Simulation summary

## bare cubic TaN(100), distorted, surface Ta atom (bonded to H and 5 N; 0.6 Å below the adsorbate-free surface's top heavy atom; one of 2 alike) beside intact adsorbed SiH4, coverage 0.65 per nm²
r2SCAN ΔSCF on r2SCAN+rVV10 geometries results
remark: its lab check passed, but had no case like this; the thin slab distorts; the surface is metastable, as it has a lower form; the slab is probably too thin, so it may be 0.4 eV off; its calibration, in a metal, may not carry over; at best metastable, as a reacted form is lower
Ta 4f7/2 XPS peak position on a Fermi-referenced binding-energy scale calibrated with one measured line: 23.80 eV

## pristine (001) facet of C54-type TiSi2, Ta atom (in C12H29N3Ta; bonded to 3 N, and to 2 Si and Ti of the surface) of reacted Ta(NtBu)(NEt2)3 (split into C12H29N3Ta (on Si and Ti) and C4H10N (on Si and Ti)), coverage 0.64 per nm²
RPBE ΔSCF on r2SCAN+rVV10 geometries results
remark: its lab check passed, but had no case like this; the thin slab distorts; the surface is metastable, as it has a lower form; its calibration, in a metal, may not carry over; other products may be lower; less sure for a transition metal in a compound
Ta 4f7/2 XPS peak position on a Fermi-referenced binding-energy scale calibrated with one measured line: 23.16 eV

## a-SiO2 with CH3 bonded to surface Si at 4.1 groups/nm², Ta atom (bonded to 5 Cl, and to O of the surface) of intact adsorbed TaCl5, coverage 0.69 per nm²
HSE06 ΔSCF on r2SCAN+rVV10 geometries results
remark: its lab check passed, but had no case like this; one small patch, and a learned potential made the glass; its calibration, in a metal, may not carry over; less sure for a transition metal in a compound
Ta 4f7/2 core-electron binding energy (CEBE) from the adsorbate-free substrate's vacuum level on a scale anchored to one measured line: 32.49 eV

## bare Ta(110), surface Ta atom (bonded to 10 Ta, and to S of the adsorbate; level with the adsorbate-free surface's top heavy atom; one of 3 alike) beside reacted EtSH (split into C2H5S (on Ta) and H (on Ta)), coverage 0.81 per nm²
RPBE ΔSCF on r2SCAN+rVV10 geometries results
remark: its lab check passed, but had no case like this; other products may be lower
Ta 4f7/2 XPS peak position on a Fermi-referenced binding-energy scale calibrated with one measured line: 21.94 eV
Ta 4f7/2 chemical shift referenced to the substrate's own Ta 4f7/2 line: 0.37 eV